DFT results

When Co2TeSeBr2 (Pmm2) is calculated with r²SCAN+rVV10, the largest spin moment within a sphere is 0.57 μB.
When BaSrYCu4O8 (Amm2) is calculated with DFT (r2SCAN), the largest spin moment within a sphere is 0.47 μB.